We ran r2SCAN+SOC on Nb substituting for Hf (site 1 of 2) in Hf4C2SbAs (P-6m2) (1 in 16) and found that its density of states within about 0.4 eV of the Fermi level is 0.402 states/eV per atom.